| Crystal | Symmetry | System | Theory | Result |
|---|---|---|---|---|
| zincblende gallium arsenide | F-43m, #216 | bismuth incorporated on the gallium sublattice (BiGa), charge 0, atom: As with 3 Ga at 2.42 to 2.43 Å and 1 Bi at 2.79 Å, 2.8 Å from the defect | r²SCAN | Bader charge of As (ground state) -0.69 e; change in the Bader charge of As (from the perfect crystal) -0.02 e |
| pristine Cu(111) | - | As atom (bonded to 3 N, and to Cu of the surface) of intact adsorbed As(NMe2)3, coverage 1.14 per nm² | r2SCAN on r2SCAN+rVV10 geometries | Bader charge of As (ground state) 1.36 e; Bader charge of As (with the core hole, counting its charge) 1.09 e; adsorbate's gain of Bader electrons with the core hole (which overstates the charge transfer) 0.81 |